Simulation summary

formula & system & method & remark & passivation reaction energy referenced to N2 molecules, with the Fermi level at mid-gap of amorphous InGaZnO4 (negative = exothermic) [eV] & reaction energy of passivation by NH3 with release of 3/2 H2, Fermi level at midgap of amorphous InGaZnO4 (negative = exothermic) [eV] \\
\hline
N-decorated O vacancy near the interface of amorphous SiO2 on amorphous InGaZnO4 & 3.3 Å into the amorphous InGaZnO4 from interface 1 & HISS & one site in one model; includes a wider rearrangement of the stack; a lower structure may be missing; the passivant doesn't stay bonded at the defect; an unsure charge correction; not checked against measurements & -1.25 & -0.02 \\